Computed values

Within PBEsol, the band of the symmetric C-H stretch of CH3 bonded to Si (the higher in wavenumber of 2 such; 2 modes per cell) at the reacting site after the step O-H* + HfCl4 → O-HfCl3* + HCl on α-cristobalite SiO2(101) with 2.4 OSiMe3 and 2.4 OH per nm² (1.6 nm² cell) (remark: such values missed their lab check in r2SCAN+rVV10; one of several forms of this termination; the product may have lower forms) is found to have an intensity-weighted harmonic frequency ΣI_iω_i/ΣI_i of 2954 cm⁻¹.